Cl9Lu2Na3 (P1) was studied in HSE06 hybrid DFT, where its calculated smallest direct gap equals 6.80 eV.
Hg2Se4Si (I-4) was studied in HSE06 hybrid DFT, where its calculated smallest direct gap equals 1.73 eV.
Within r2SCAN meta-GGA, Al2InO12Sc5 (P1) is found to have a calculated smallest direct gap of 4.99 eV.
Ba2N (R-3m) was studied in r2SCAN+rVV10, where its volumetric mass density equals 4.61 g/cm^3, its E_coh equals 3.72 eV atom⁻¹ and its density of states at the Fermi level equals 0.62 per eV per atom.
CuF6KNi (F-43m) was studied in r2SCAN+U, where its maximum local magnetic moment equals 1.61 μB and its magnetisation μ0M equals 0.00 T.
Within r2SCAN meta-GGA, CdCuKSe2 (I-4m2) is found to have a magnetic moment of 0.00 Bohr magnetons per atom.
Sr2FeMoO6 (P21/c) was studied in r2SCAN+U, where its maximum local magnetic moment equals 3.55 μB, its magnetisation μ0M equals 0.37 T and its ferromagnetic stabilization energy relative to the lowest competing magnetic order equals 1 meV per magnetic atom. Experimentally, Sr2FeMoO6 (tetragonal double perovskite, I4/m) has a saturation magnetisation of 0.251 T (298 K).
CuF6Mn2 (Cc) was studied in r2SCAN+U, where its V/N equals 11.7 A^3/atom.
O3-potassium chromite was studied in r2SCAN+rVV10, where its volumetric mass density equals 4.33 g/cm^3, its decomposition energy (negative if stable) equals -70 meV/atom and its E_coh equals 4.80 eV atom⁻¹.
Within r2SCAN meta-GGA, aluminum fluoride (AlF3) (P2_13) is found to have a volumetric mass density of 3.25 g/cm^3 and an E_coh of 5.30 eV atom⁻¹. Experiment gives AlF3 (R-3c) a cohesive energy of 2067.5 kJ/mol (298 K, enthalpy of atomisation at 298.15 K). Experiment gives AlF3 (trigonal, R-3c) a density of 3.1 g/cm³.
Within r2SCAN meta-GGA, Ba2LaAuO6 (C2/m) is found to have a volumetric mass density of 7.39 g/cm^3.
Within r2SCAN meta-GGA, beryllium fluoride (BeF2) (C2/c) is found to have a magnetic moment of 0.00 Bohr magnetons per atom.